TASK run on monoclinic Cd2MgSTe2 in Cm, monoclinic finished: calculated energy band gap = 2.4 eV
HSE run on monoclinic tin dichloride in C2/m, monoclinic finished: calculated energy band gap = 2.8 eV; vs lab value: SnCl2 (Pnma): band gap 3.9 eV
HISS run on trigonal ordered GeS0.75Se0.75Te0.5 in P3m1, trigonal finished: calculated energy band gap = 0.0 eV
GGA-PBEsol run on orthorhombic Sn3Si6C in Imm2, orthorhombic, at 4 gigapascals finished: calculated energy band gap = 0.0 eV
r²SCAN run on MoN2 in P63/mmc, +2.4% uniaxial strain along [11-20] finished: calculated energy band gap = 1.1 eV
HSE run on tetragonal bismuth orthoniobate in I4_1/a, tetragonal finished: calculated energy band gap = 4.0 eV; vs lab value: BiNbO4 (phase not stated): band gap 2.6 eV
HSE run on tetragonal Ba4Hf3SnO12 in P4/mmm, tetragonal finished: calculated energy band gap = 4.4 eV
GGA-PBEsol run on orthorhombic Cr8NiPd in Cmmm, orthorhombic (remark: doubtful) finished: calculated energy band gap = 0.0 eV
AM05 run on tetragonal V3Ta2NbC6 in P4mm, tetragonal finished: calculated energy band gap = 0.0 eV
GGA-PBEsol run on InGa2BSb3P in Cm, +2% biaxial strain in the (010) plane finished: calculated energy band gap = 0.0 eV
HISS+SOC run on AgHgInS3 in Cm finished: calculated energy band gap = 1.4 eV
HSE run on KNa2Au3SbP in R3m finished: calculated energy band gap = 0.7 eV